{"formula": "MgHf4N5", "sg": "I4/m", "xc": "DFT-r2SCAN", "colour parameter L*": 89, "a* value": -5, "b* coordinate in CIELAB colour space": 23, "chroma (C*ab)": 24}
{"formula": "SrMg9Zn2", "sg": "I41/amd", "xc": "DFT-r2SCAN", "colour parameter L*": 91, "a* value": 0.00, "b* coordinate in CIELAB colour space": -2, "chroma (C*ab)": 2}
{"formula": "Pd2AuAl3", "sg": "P4/mmm", "xc": "DFT-r2SCAN", "colour parameter L*": 78, "a* value": -1, "b* coordinate in CIELAB colour space": -3, "chroma (C*ab)": 3}
{"formula": "GaRh3Mg2", "sg": "#65", "xc": "DFT-r2SCAN", "colour parameter L*": 77, "a* value": 0.00, "b* coordinate in CIELAB colour space": 2, "chroma (C*ab)": 2}
{"formula": "NbAuZn4", "sg": "P6/mmm", "xc": "DFT-r2SCAN", "colour parameter L*": 73, "a* value": -1, "b* coordinate in CIELAB colour space": 10, "chroma (C*ab)": 10}
{"formula": "RuCuGa2", "sg": "P4/mmm", "xc": "DFT-r2SCAN", "colour parameter L*": 75, "a* value": 5, "b* coordinate in CIELAB colour space": 5, "chroma (C*ab)": 7}
{"formula": "Ru4CoSc5", "sg": "#123", "xc": "DFT-r2SCAN", "colour parameter L*": 70, "a* value": -5, "b* coordinate in CIELAB colour space": -1, "chroma (C*ab)": 5}
{"formula": "Rh5Zr3", "sg": "#63", "xc": "DFT-r2SCAN", "colour parameter L*": 78, "a* value": 2, "b* coordinate in CIELAB colour space": -1, "chroma (C*ab)": 2}
{"formula": "Ga7Cu4La3", "sg": "#12", "xc": "DFT-r2SCAN", "colour parameter L*": 81, "a* value": 0.00, "b* coordinate in CIELAB colour space": 3, "chroma (C*ab)": 3}
{"formula": "Ga4Zn3MgBa2", "sg": "#115", "xc": "DFT-r2SCAN", "colour parameter L*": 77, "a* value": -1, "b* coordinate in CIELAB colour space": -2, "chroma (C*ab)": 2}
{"formula": "Ga3SrGe", "sg": "#107", "xc": "DFT-r2SCAN", "colour parameter L*": 82, "a* value": 2, "b* coordinate in CIELAB colour space": -2, "chroma (C*ab)": 3}
{"formula": "Y2La2Si2O", "sg": "#139", "xc": "DFT-r2SCAN", "colour parameter L*": 71, "a* value": 3, "b* coordinate in CIELAB colour space": 2, "chroma (C*ab)": 3}
{"formula": "Cu3Te4", "sg": "#12", "xc": "r2SCAN+rVV10", "colour parameter L*": 76, "a* value": 3, "b* coordinate in CIELAB colour space": 7, "chroma (C*ab)": 7}
{"formula": "In12RuLa4", "sg": "#229", "xc": "DFT-r2SCAN", "colour parameter L*": 82, "a* value": 0.00, "b* coordinate in CIELAB colour space": 0.00, "chroma (C*ab)": 1}
{"formula": "Ti2SeS3", "sg": "R-3m", "xc": "r2SCAN+rVV10", "colour parameter L*": 70, "a* value": -1, "b* coordinate in CIELAB colour space": 23, "chroma (C*ab)": 23}
{"formula": "PtMo3B3", "sg": "#63", "xc": "DFT-r2SCAN", "colour parameter L*": 82, "a* value": 0.00, "b* coordinate in CIELAB colour space": 6, "chroma (C*ab)": 6}
{"formula": "InPd4Mg", "sg": "#65", "xc": "DFT-r2SCAN", "colour parameter L*": 80, "a* value": 3, "b* coordinate in CIELAB colour space": 8, "chroma (C*ab)": 8}
{"formula": "CaSc2", "sg": "P4/nmm", "xc": "DFT-r2SCAN", "colour parameter L*": 81, "a* value": -1, "b* coordinate in CIELAB colour space": 16, "chroma (C*ab)": 16}
{"formula": "NbTeSe", "sg": "#160", "xc": "r2SCAN+rVV10", "colour parameter L*": 67, "a* value": -1, "b* coordinate in CIELAB colour space": -2, "chroma (C*ab)": 2}
{"formula": "Ag3Ga2Al6", "sg": "R-3m", "xc": "DFT-r2SCAN", "colour parameter L*": 94, "a* value": 0.00, "b* coordinate in CIELAB colour space": 0.00, "chroma (C*ab)": 0.00}
{"formula": "UCsSeS", "sg": "#160", "xc": "r2SCAN+rVV10", "colour parameter L*": 42, "a* value": 1, "b* coordinate in CIELAB colour space": -9, "chroma (C*ab)": 9}
{"formula": "MgLaBa2", "sg": "#99", "xc": "DFT-r2SCAN", "colour parameter L*": 80, "a* value": -2, "b* coordinate in CIELAB colour space": 3, "chroma (C*ab)": 3}
{"formula": "NbNiCu", "sg": "Immm", "xc": "DFT-r2SCAN", "colour parameter L*": 81, "a* value": -3, "b* coordinate in CIELAB colour space": -5, "chroma (C*ab)": 6}
{"formula": "Ga3Rh2Mg2", "sg": "#12", "xc": "DFT-r2SCAN", "colour parameter L*": 77, "a* value": -2, "b* coordinate in CIELAB colour space": 3, "chroma (C*ab)": 4}
{"formula": "UPb3", "sg": "Pm-3m", "xc": "DFT-r2SCAN", "colour parameter L*": 86, "a* value": 2, "b* coordinate in CIELAB colour space": 5, "chroma (C*ab)": 6}
{"formula": "Pd5La3Ge", "sg": "#74", "xc": "DFT-r2SCAN", "colour parameter L*": 75, "a* value": 1, "b* coordinate in CIELAB colour space": 3, "chroma (C*ab)": 3}
{"formula": "AlZnIr2Ni2Hf2", "sg": "#115", "xc": "DFT-r2SCAN", "colour parameter L*": 69, "a* value": -3, "b* coordinate in CIELAB colour space": -1, "chroma (C*ab)": 3}
{"formula": "Ti6GeN", "sg": "#166", "xc": "DFT-r2SCAN", "colour parameter L*": 82, "a* value": -5, "b* coordinate in CIELAB colour space": 6, "chroma (C*ab)": 8}
{"formula": "SnSc3O", "sg": "#127", "xc": "DFT-r2SCAN", "colour parameter L*": 67, "a* value": 5, "b* coordinate in CIELAB colour space": -4, "chroma (C*ab)": 7}
{"formula": "Sn4In4Mg", "sg": "#139", "xc": "DFT-r2SCAN", "colour parameter L*": 94, "a* value": 0.00, "b* coordinate in CIELAB colour space": -1, "chroma (C*ab)": 1}
{"formula": "ZnMg2Y", "sg": "#63", "xc": "DFT-r2SCAN", "colour parameter L*": 90, "a* value": -6, "b* coordinate in CIELAB colour space": 8, "chroma (C*ab)": 10}
{"formula": "Y3Mg3CuGa2", "sg": "P-62m", "xc": "DFT-r2SCAN", "colour parameter L*": 83, "a* value": -6, "b* coordinate in CIELAB colour space": 4, "chroma (C*ab)": 8}